At the phonons alone in PBEsol, at 300 K level, CaZrAs2 (space group R-3m) shows a mean free path of electrons at 300 K of 14.1 nm.
At the phonons alone in PBEsol, at 300 K level, Zr4N5 (space group C2/m, No. 12) shows a mean free path of electrons at 300 K of 4.8 nm.
According to phonons alone in r2SCAN, at 300 K, NiZnAl4 (space group I4_1/amd, No. 141) has a mean free path of electrons at 300 K of 17.3 nm and a phonon-limited resistivity at 300 K of 6.46 μΩ cm.
At the the Boltzmann equation for a metal (on r2SCAN's electron-phonon coupling, with PBEsol's spin-orbit correction) level, Hf5ZnSb3 (space group P6_3/mcm, No. 193) shows a mean free path of electrons at 300 K of 5.5 nm, a phonon-limited resistivity at 300 K of 69.18 μΩ cm, a resistivity at 300 K of a square wire 8 nm wide in r2SCAN, with any correction for spin-orbit coupling of 70.8 μΩ cm, a Drude lifetime of the electrons at 300 K in r2SCAN, with any correction for spin-orbit coupling of 15.2 fs, a ratio of the highest to the lowest resistivity by direction in r2SCAN, with any correction for spin-orbit coupling of 1.69 and a phonon-limited resistivity at 300 K along the best direction in r2SCAN, with any correction for spin-orbit coupling of 50.30 μΩ cm.
At the phonons alone in PBEsol, at 300 K level, CaTaN2 (space group R-3m) shows a mean free path of electrons at 300 K of 3.0 nm.
According to phonons alone in r2SCAN, at 300 K, Ag3Cd2 (space group Fdd2, No. 43) has a mean free path of electrons at 300 K of 22.3 nm and a phonon-limited resistivity at 300 K in r2SCAN, with any correction for spin-orbit coupling of 5.81 μΩ cm.
According to phonons alone in PBEsol, at 300 K, Li5Ni3N3 (space group P-62m) has a mean free path of electrons at 300 K of 35.3 nm.
According to phonons alone in r2SCAN, at 300 K, Y5AlS4 (space group I4/m, No. 87) has a mean free path of electrons at 300 K of 8.6 nm and a phonon-limited resistivity at 300 K of 27.54 μΩ cm.
At the phonons alone in r2SCAN, at 300 K level, Zr2TiN (space group Immm, No. 71) shows a mean free path of electrons at 300 K of 5.0 nm and a phonon-limited resistivity at 300 K of 35.18 μΩ cm.
According to phonons alone in PBEsol, at 300 K, Sc3CO2 (space group Immm, No. 71) has a mean free path of electrons at 300 K of 12.3 nm.
According to phonons alone in PBEsol, at 300 K, SrMgIn3 (space group I-4m2, No. 119) has a mean free path of electrons at 300 K of 12.4 nm.
According to phonons alone in r2SCAN, at 300 K, ZrTiN2 (space group P4/mmm) has a mean free path of electrons at 300 K of 2.8 nm and a phonon-limited resistivity at 300 K of 25.14 μΩ cm.